DFT-r2SCAN run on orthorhombic LiAuS in Fddd, Zn replacing Li (Zn_Li), 1 in 8 finished: substitution energy E_sub = 3.03 eV
DFT-r2SCAN run on trigonal ThIrGa in P31m, Ru replacing Ir (Ru_Ir) (next to 3 Ga and 6 Th), 1 in 9 finished: substitution energy E_sub = 1.01 eV
r²SCAN+D4 run on rhombohedral HgZnTe₂ in R3m, Au replacing Zn (Au_Zn), 1 in 7 finished: substitution energy E_sub = 1.43 eV
DFT-PBE run on orthorhombic LiAuTe in Fddd, Mg replacing Au (Mg_Au), 1 in 8 finished: substitution energy E_sub = -0.72 eV
DFT-PBEsol run on trigonal Al₂NP in P3m1, O replacing N (O_N), 1 in 9 (remark: doubtful) finished: substitution energy E_sub = -1.70 eV
PBE+D3(BJ) run on hexagonal CdS, Li replacing Cd (Li_Cd), 1 in 18 (remark: doubtful: it includes the strain energy of another functional's geometry) finished: substitution energy E_sub = 0.08 eV
PET-OMAD-S (machine-learned potential) run on trigonal NiTeSe in P3m1, Cl replacing Te (Cl_Te), 1 in 9 finished: substitution energy E_sub = -0.22 eV
PET-OMat-S (machine-learned potential) run on hexagonal HfC in P6₃mc, N replacing C (N_C) (site 2 of 2), 1 in 16 finished: substitution energy E_sub = -2.68 eV